{"formula": "α-cristobalite SiO2(101) with 4.9 single silanols per nm²", "case": "surface O atom (bonded to Si, and to Hf of the adsorbate; 0.4 Å below the adsorbate-free surface's top heavy atom) beside the adsorbed product of the step O-Hf(C5H5)(NMe2)2* + NH3 → O-Hf(C5H5)(NH2)(NMe2)* + HNMe2 (earlier: HfCp(NMe2)3 binds at O-H and loses NMe2 as HNMe2), coverage 0.61 per nm²", "xc": "HSE06 ΔSCF on r2SCAN+rVV10 geometries", "remark": "its lab check passed, but had no case like this; the product may have lower forms", "oxygen 1s ionisation energy referred to the adsorbate-free surface's vacuum level after calibration against a single measured line [eV]": 536.72, "O 1s binding energy shift relative to the substrate peak [eV]": -1.24}
{"formula": "amorphous Al2O3 surface with OH at an areal density of 7.2 nm⁻²", "case": "surface O atom (bonded to 3 Al; 3.0 Å below the adsorbate-free surface's top heavy atom) beside reacted HI (split into I (with no bond to the surface) and H (on O)), 0.90 nm⁻² coverage", "xc": "HSE06 ΔSCF on r2SCAN+rVV10 geometries", "remark": "its lab check passed, but had no case like this; one small patch, and a learned potential made the glass; the surface is metastable, as it has a lower form; other products may be lower", "oxygen 1s ionisation energy referred to the adsorbate-free surface's vacuum level after calibration against a single measured line [eV]": 535.65, "O 1s binding energy shift relative to the substrate peak [eV]": -0.34}
{"formula": "hydroxylated m-HfO2(-111) slab with 2.3 singly coordinated and 2.3 bridge-bonded OH groups per nm² of surface", "case": "surface O atom (bonded to 3 Hf, and to Zn of the adsorbate; 1.6 Å below the adsorbate-free surface's top heavy atom) beside intact adsorbed ZnEt2, 0.76 nm⁻² coverage", "xc": "PBEsol ΔSCF on r2SCAN+rVV10 geometries", "remark": "its lab check passed, but had no case like this", "oxygen 1s ionisation energy referred to the adsorbate-free surface's vacuum level after calibration against a single measured line [eV]": 535.10, "O 1s binding energy shift relative to the substrate peak [eV]": -0.25}